PW91 predicts that monoclinic ordered SnS$_{0.5}$Te$_{0.5}$ in Cm (uniaxially strained by -3% along [100]) has a volume per atom of 28.8 Å³/atom.